First-principles data

Formula & Theory & Remark & Calculated Tauc gap [eV] & Refractive index at 633 nm \\
\hline
melt-quenched amorphous Ta$_{0.89}$Si$_{0.11}$O$_{2.45}$ & r2SCAN with HSE06's shift & a learned potential made the glass & 4.758 & 2.049 \\